First-principles data

optB88-vdW//rev-vdW-DF2 predicts that Al(Me-amd)Cl2* → Al(Me-amd)Cl* + Cl* on the Al/Rh-terminated RhAl(110) surface (Me-amd: N,N'-dimethylacetamidinate) (remark: the same calculation in rev-vdW-DF2 missed its lab check) has a barrier height from the adsorbed reactant to the transition state of 0.10 eV and a transition-state energy relative to the gas-phase reactant of -1.76 eV. ωB97M-V//ωB97X-D3(BJ) gives the gas-phase dissociative electron attachment e⁻ + Si(nPr)Cl2 → Si(nPr)Cl + Cl⁻ (remark: not checked against measurements) a thermodynamic energy threshold E_thr at 0 K of -0.30 eV. B3LYP-D4/C-PCM gives the second transition state in the aqueous cleavage of the Si-N bond of Si(NHSiH3)2(OH)-NHSiH3 (a cluster model of silicon nitride) by HF2⁻ with NH4⁺ (3 further explicit waters, etchant at 1 mol/L, its parts already together, associative path; at this point: Si-N breaks) a d(Si–N) for the bond to the leaving group of 2.678 Å and a magnitude of the imaginary vibrational frequency of 56 1/cm. scalar-relativistic ωB97M-V gives a two-atom system of uncharged F and Nb in free space (lowest state found, impact parameter b = 0, vs. Ecm) (remark: not checked against measurements) a classical turning point at 1000 eV of 0.4519 Å and a classical turning point at 3000 eV of 0.2956 Å. rev-vdW-DF2 predicts that alpha-Zn3P2 (P4_2/nmc) (remark: not checked against measurements) has a free energy of formation from the elements (solid Zn + black phosphorus) at 200 °C, harmonic approximation of -0.201 eV/atom, a free energy of formation from the elements (solid Zn + black phosphorus) at 300 °C, harmonic approximation of -0.203 eV/atom and a free energy of formation from the elements (solid Zn + black phosphorus) at 400 °C, harmonic approximation of -0.206 eV/atom. RPBE on rescaled rev-vdW-DF2 geometries gives Ru(10-11) with one Ru atom 0.3 Å below the surface replaced by C (C displaced from the lattice site after relaxation) (remark: the same calculation in rev-vdW-DF2 missed its lab check on pure metals) a ΔE_sub for C replacing Ru, with μ(C) = E(CH4, gas) − 2 E(H2, gas) and μ(Ru) = E(solid Ru) per atom of 2.54 eV and an energy of the impurity at this site relative to the same kind of site 4.4 Å deep (negative means more stable here) of -2.11 eV. harmonic transition-state theory on rev-vdW-DF2 gives the reaction Sc(acac)2* → Sc(CH3C(O)CHC(CH2)O)(acac)* + H* on Al/Sc-terminated Al3Sc(111) (acac: acetylacetonate) (remark: this method missed its lab check on barriers) a log10 of the rate constant of the forward reaction in s⁻¹ at 200 °C of 8.0, a log10 of the rate constant of the forward reaction in s⁻¹ at 300 °C of 9.0, a log10 of the rate constant of the forward reaction in s⁻¹ at 400 °C of 9.6 and a log10 kb (s⁻¹ per site, unit coverages) at 300 °C of 6.1. HSE06//r2SCAN+rVV10 gives Si(111), with one Cl on each top Si atom, after adsorbing 6.9 Cl per nm² (1.15 nm² cell) (remark: a rebuilt layer, which a real surface needn't reach; r2SCAN+rVV10 missed its lab check on level shifts) a change in vacuum level on surface modification, aligned to the potential in the slab interior of 0.30 eV. GGA-PBEsol predicts that fluorine in an interstitial position (F_i) in θ-Al2O3 (C2/m) (at the global minimum of its migration energy profile) (remark: not checked against measurements) has a P_min (q = -1, EF at VBM), lowest principal value of the elastic dipole tensor Pij (P > 0 for expansion) of 8.0 eV, a middle principal elastic dipole moment at charge -1, Fermi level at VBM (sign convention: positive expands the crystal) of 11.0 eV and a largest elastic dipole eigenvalue at charge -1, Fermi energy at the valence-band maximum (positive if the lattice expands) of 16.4 eV. LAK + Boltzmann transport with a constant mean free path gives Cr3Si-type Mo3Si (crystal structure from r2SCAN) (remark: the same calculation in r2SCAN missed its lab check; the mean Hall coefficient's sign depends on the scattering that is assumed) a weak-field ordinary Hall coefficient at 295 K of -0.654 ×10⁻¹⁰ m³/C. r²SCAN gives Pb on Au's site at the top of the slip by 1/6[11-2] on (111) in Au (Fm-3m) (remark: not checked against measurements) an E_seg at the site nearest the fault plane, negative for binding of -0.139 eV and a change in fault energy per 1% of sites, estimated for a dilute random solid solution of -2.8 mJ/m². LDA predicts that wurtzite ZnO with Mg on 33.3% of the cation sites ((0001) film at -1% biaxial strain, one quasi-random Zn32Mg16O48 cell, uniform polarization reversal through the layered hexagonal structure) (remark: the same calculation in r2SCAN+rVV10 missed its lab check; real films switch at far lower fields) has an intrinsic coercive field from the maximum slope of the switching path, forward of 30.2 MV/cm and an intrinsic Ec from the steepest slope of the path (backward) of 30.4 MV/cm.